r2SCAN+D3(BJ) run on antifluorite Rb2S (space group Fm-3m), (111)-oriented surface, film thickness 18.1 Å finished: ionization potential (IP) = 3.01 eV
GGA-PBE run on W2Nb (space group Cmmm), (010)-oriented surface, film thickness 9.1 Å finished: average DOS within approximately ±0.2 eV of the Fermi level = 0.781 states/eV per atom
HSE06@PBE run on Na2CdSnTe4 (space group I-42m), (100) surface, 12.3 Å film finished: EA = 4.47 eV
GGA-PBE run on CdAuSb (space group F-43m), (110)-oriented surface, film thickness 7.1 Å finished: surface energy γ = 0.48 J m-2
GGA-PBE run on LiNiVO4 (space group Cmcm), Pb substituting for Li, 1 in 4 finished: lattice parameter a = 5.669 angstrom, b lattice parameter = 8.769 angstrom, lattice parameter c = 6.491 angstrom, ⟨dNN⟩ (dopant site, 4-fold coordination) = 2.400 angstrom, ΔV_atom/V_atom = 8.022 %
GGA-PBE run on CuScSi, thin (10-10)-oriented layer, thickness: approx. 11 Å, indexing: ordered cell, substitution: Cd for outermost Sc finished: calculated E_gap = 0.00 eV
rigid-ion Morse (force field) run on SnGeSi4O12 (space group C2) finished: bulk modulus B = 30 GPa
GGA-PBEsol run on ordered Ta0.5Nb0.5P (space group Imm2) finished: formation energy = -1.07 eV atom⁻¹